First-principles data

formula, space group, method, remark, highest phonon wavenumber at q = 0 (without LO–TO splitting) [cm⁻¹]
Ga₃AsSb₂, I-4m2, DFT-PBEsol, without LO-TO splitting, 238